Formula; Case; Functional; Remark; Distance from the Na atom to its nearest neighbour, N (charge +1) [Å]; Displacement of the Na atom from the lattice site (charge +1) [Å]
alpha-Si3N4; point defect Na_Si, on the 6c site with 4 N neighbours at a mean 1.74 Å; DD-RSH-CAM; this charge state isn't settled; 2.29; 2.20